Simulation summary

Sc<sub>2</sub>SbTe (P6<sub>3</sub>/mmc) by r²SCAN+rVV10 => V/N 25.2 Å³/atom
Mg3Al2Si3O12 (Ia-3d), interstitial H by HSE06 => trap level E<sub>t</sub> − E<sub>v</sub> (+/-) 4.86 eV, trap depth E<sub>c</sub> − E<sub>t</sub> (+/-) 2.20 eV
4H-SiC, Sr<sub>Si</sub>, Wyckoff 2a (0, 0, 0), at the chemical potential limit that most favors the defect by r²SCAN with HSE06 band edges (remark: further charges may be stable) => formation energy in the +1 charge state with the Fermi level at the valence band maximum 6.38 eV, formation energy in the 0 charge state with the Fermi level at the valence band maximum 7.39 eV, formation energy in the -1 charge state with the Fermi level at the valence band maximum 8.84 eV, formation energy in the -2 charge state with the Fermi level at the valence band maximum 10.78 eV
Ge<sub>2</sub>Sb<sub>2</sub>Se<sub>5</sub>(01-13) surface (P-3m1), terminated by GeSbSe<sub>2</sub> over Se, from the bulk band edges by r²SCAN+rVV10 => electron affinity 4.11 eV
ZrAuGa (P6<sub>3</sub>/mmc), V<sub>Ga</sub><sup>0</sup>, Ga-rich limit by r²SCAN => energy of formation 1.83 eV
pseudobrookite Fe<sub>2</sub>TiO<sub>5</sub>(100) surface, terminated by a half layer of Fe<sub>2</sub>TiO<sub>5</sub> over Fe<sub>2</sub>TiO<sub>5</sub>, from the bulk band edges by r²SCAN+U => electron affinity 3.76 eV
BaAu<sub>5</sub>(10-10) surface (P6/mmm), terminated by a half layer of BaAu over Au by r²SCAN => surface energy γ 0.83 J/m2
cubic spinel ZnIn<sub>2</sub>S<sub>4</sub>, Mg<sub>In</sub> by r²SCAN with HSE06 band edges (remark: further charges may be stable) => trap level E<sub>t</sub> − E<sub>v</sub> (0/-) 0.39 eV, trap depth E<sub>c</sub> − E<sub>t</sub> (0/-) 1.97 eV